Calculated properties

Ag2GeHgSe3Te (Cm), (010) slab, 4.2-Å-thick slab / HSE12 / CBM depth below vacuum: 3.64 eV
MnSn2O2Cl2, sheet / hybrid DFT (HSE06) / CBM depth below vacuum: 3.09 eV
BiSbSnTe4 (P2/m), 2D sheet, layer count 1 / rVV10 / CBM depth below vacuum: 4.51 eV
Be2MgP2 (P-3m1), (11-20) slab, 9.1-Å-thick slab / hybrid DFT (HSE06) / CBM depth below vacuum: 3.70 eV